Within r2SCAN+rVV10, the reaction Ge-O-H* + SiH(NMe2)3 → Ge-O-SiH(NMe2)2* + HNMe2 (next cycle's ligand exchange; following O-H* + GeCl4 → O-GeCl3* + HCl and then O-GeCl3* + H2O → O-GeCl2(OH)* + HCl and then O-GeCl2(OH)* + H2O → O-GeCl(OH)2* + HCl and then O-GeCl(OH)2* + H2O → O-Ge(OH)3* + HCl; the grafted Ge is bonded to one O of the surface) on α-cristobalite SiO2(101) at a hydroxyl coverage of 4.9 nm⁻² (one OH per silanol Si) (1.63 nm² supercell) is found to have a pre-reaction HOMO level of the slab relative to E_vac of -8.07 eV, a vacuum-referenced LUMO level of the slab prior to the reaction of -1.61 eV, an energy of the slab's highest occupied state with respect to vacuum after reaction and desorption of any gaseous byproduct of -5.53 eV and an E_LUMO − E_vac of the slab after reaction, with any gaseous byproduct removed of -1.35 eV.